Computed values

gaseous C4H4N (SMILES C1=C[N]C=C1)
functional: ωB97M-V//ωB97X-D3(BJ)
remark: not checked against measurements; a ground state's spin is unsure
adiabatic ionization energy: 9.02 eV

C2 on Rh(111)
functional: rev-vdW-DF2
shortest bond from adsorbate C to surface Rh: 1.98 Å
C-C bond length within the adsorbate: 1.39 Å

SiMe(OMe)3 adsorbed on α-cristobalite SiO2(101) with 4.9 single silanols per nm², molecular adsorption, coverage 0.61 nm⁻²
functional: r2SCAN+rVV10
deformation energy of the surface: 0.32 eV
deformation energy of the adsorbate: 0.21 eV
interaction energy of the deformed adsorbate and surface: -1.63 eV
nonlocal dispersion term of the adsorption energy: -0.39 eV

anatase TiO2:Mg,Sb (1 Mg and 2 Sb at Ti sites, 8-formula-unit cell), lowest-energy config. found, stress σ = 0, s.g. P2
functional: r2SCAN+rVV10
remark: not checked against measurements
largest displacement of O from its ideal site: 0.12 Å

bond-breaking step H2O* → OH* + H* on fluorine-precovered molybdenum (110), 10.7 F nm⁻², A = 1.12 nm²
functional: RPBE//rev-vdW-DF2
remark: the layer has a lower arrangement that the search missed; the barrier may be too high, as the path starts above the reactants' lowest state; any barrier to entering the layer is left out
energy of the transition state relative to the gas-phase reactant: 0.60 eV

hexagonal Zr-Al-Pb compound Zr5AlPb3 [No. 193], r2SCAN-optimized geometry
functional: LAK + Boltzmann transport with a constant mean free path
remark: the same calculation in r2SCAN missed its lab check; the mean Hall coefficient's sign depends on the scattering that is assumed; so anisotropic that a polycrystal's value can lie far from the mean
apparent carrier density from the size of the mean Hall coefficient at 295 K: 5.47 ×10²² cm⁻³
Hall mobility at 295 K per nm of mean free path: 0.494 cm²/(V s)

WCl5/CoSi2(111), clean surface, Si-Co-Si trilayer termination, coverage 0.91 per nm², reacted: split into WCl2 (on Co and Si), 2 × Cl (on Si) and Cl (on Co and Si), 3 W-Cl bonds opened
functional: r2SCAN+rVV10
remark: not checked against measurements; other products may be lower
reactive adsorption energy from the gas (negative if exothermic): -4.73 eV

glassy Ga2O3, Ga atom (bonded to 4 O at 1.86 to 1.88 Å), pristine, quenched model 1
functional: LAK on r2SCAN geometries
remark: such values missed their lab check; a learned potential made the glass
quadrupole coupling C_Q of ⁷¹Ga: 18.9 MHz